First-principles data

compound, symmetry, system, functional, volume [Å³/atom]
trigonal Ti2N2S, P-3m1, -, DFT (LDA), 12
rhombohedral TaTiMoP3, R3, -, DFT-PBEsol, 15
Sr2MnO3, C2/m, -, DFT-r2SCAN, 15
tetragonal ordered Hg0.5Zn0.5Te, I-42d, at 4.5 GPa, DFT (LDA), 28